First-principles data

When SrAsS3 [P2_1/c, No. 14] is calculated with r2SCAN+rVV10, the elastic stiffness constant C11 is 45.9 GPa, the elastic stiffness constant C12 is 24.3 GPa, the elastic stiffness constant C13 is 24.0 GPa, the elastic stiffness constant C22 is 50.3 GPa, the elastic stiffness constant C23 is 27.1 GPa and the elastic stiffness constant C33 is 52.3 GPa.
We ran DFT-r2SCAN on AgInGeO4 [I-4, No. 82] and found that its elastic stiffness constant C16 is 3.7 GPa.
We ran DFT-r2SCAN on RhZn4 [I4/m, No. 87] and found that its elastic stiffness constant C16 is -18.3 GPa.
We ran DFT-r2SCAN on Pd2Al13 [P-1, No. 2] and found that its elastic stiffness constant C24 is 2.1 GPa, its elastic stiffness constant C25 is -3.1 GPa, its elastic stiffness constant C26 is 5.1 GPa, its elastic stiffness constant C34 is 1.2 GPa, its elastic stiffness constant C35 is 15.2 GPa and its elastic stiffness constant C36 is 2.3 GPa.
We ran DFT-r2SCAN on BiTaO4 (bismuth orthotantalate) [Pnc2, No. 30] and found that its elastic stiffness constant C44 is 28.5 GPa, its elastic stiffness constant C55 is 15.5 GPa and its elastic stiffness constant C66 is 82.5 GPa.
We ran DFT-r2SCAN on MnNi4Sn [C2/m, No. 12] and found that its elastic stiffness constant C11 is 262 GPa, its elastic stiffness constant C12 is 150 GPa, its elastic stiffness constant C13 is 108 GPa, its elastic stiffness constant C22 is 219 GPa, its elastic stiffness constant C23 is 142 GPa and its elastic stiffness constant C33 is 229 GPa.
We ran r2SCAN+U on MgNiGeO4 [Imma, No. 74] and found that its elastic stiffness constant C44 is 109 GPa, its elastic stiffness constant C55 is 113 GPa and its elastic stiffness constant C66 is 85.3 GPa.
When Cu(BF4)F [P4/n, No. 85] is calculated with DFT-r2SCAN, the elastic stiffness constant C11 is 54.0 GPa, the elastic stiffness constant C12 is 52.3 GPa, the elastic stiffness constant C13 is 11.9 GPa, the elastic stiffness constant C33 is 216 GPa, the elastic stiffness constant C44 is 23.3 GPa and the elastic stiffness constant C66 is 13.1 GPa.
We ran DFT-r2SCAN on WCo6Al5 [Cmmm, No. 65] and found that its elastic stiffness constant C11 is 369 GPa, its elastic stiffness constant C12 is 64.2 GPa, its elastic stiffness constant C13 is 141 GPa, its elastic stiffness constant C22 is 366 GPa, its elastic stiffness constant C23 is 137 GPa and its elastic stiffness constant C33 is 287 GPa.
When BiP5 [P2_1/m, No. 11] is calculated with DFT-r2SCAN, the elastic stiffness constant C11 is 66.4 GPa, the elastic stiffness constant C12 is 34.1 GPa, the elastic stiffness constant C13 is 22.4 GPa, the elastic stiffness constant C22 is 158 GPa, the elastic stiffness constant C23 is 21.2 GPa and the elastic stiffness constant C33 is 71.4 GPa.
We ran DFT-r2SCAN on Sr13Al6Si8O [C2/m] and found that its elastic stiffness constant C11 is 84.3 GPa, its elastic stiffness constant C12 is 23.3 GPa, its elastic stiffness constant C13 is 26.1 GPa, its elastic stiffness constant C22 is 84.2 GPa, its elastic stiffness constant C23 is 21.1 GPa and its elastic stiffness constant C33 is 90.0 GPa.
When Cs2Sr2(CO3)3 [I2_13, No. 199] is calculated with DFT-r2SCAN, the elastic stiffness constant C11 is 83.3 GPa, the elastic stiffness constant C12 is 23.3 GPa and the elastic stiffness constant C44 is 11.6 GPa.
When Ba2Ag2Au [Amm2] is calculated with DFT-r2SCAN, the elastic stiffness constant C11 is 45.0 GPa, the elastic stiffness constant C12 is 25.8 GPa, the elastic stiffness constant C13 is 18.3 GPa, the elastic stiffness constant C22 is 51.5 GPa, the elastic stiffness constant C23 is 21.4 GPa and the elastic stiffness constant C33 is 58.3 GPa.
We ran DFT-r2SCAN on Ag3GeSe2S2 [C2, No. 5] and found that its elastic stiffness constant C44 is 19.6 GPa, its elastic stiffness constant C55 is 10.5 GPa, its elastic stiffness constant C66 is 16.6 GPa, its elastic stiffness constant C15 is -4.8 GPa, its elastic stiffness constant C25 is -2.2 GPa and its elastic stiffness constant C35 is 3.8 GPa.
When C8H12FNO4S [P-1, No. 2] is calculated with r2SCAN+rVV10, the elastic stiffness constant C11 is 27.5 GPa, the elastic stiffness constant C12 is 12.3 GPa, the elastic stiffness constant C13 is 9.5 GPa, the elastic stiffness constant C22 is 24.9 GPa, the elastic stiffness constant C23 is 9.1 GPa and the elastic stiffness constant C33 is 18.1 GPa.
We ran r2SCAN+rVV10 on C2H12O4S [P2_1/c, No. 14] and found that its elastic stiffness constant C44 is 6.6 GPa, its elastic stiffness constant C55 is 5.7 GPa, its elastic stiffness constant C66 is 7.7 GPa, its elastic stiffness constant C15 is 0.6 GPa, its elastic stiffness constant C25 is -2.3 GPa and its elastic stiffness constant C35 is 1.5 GPa.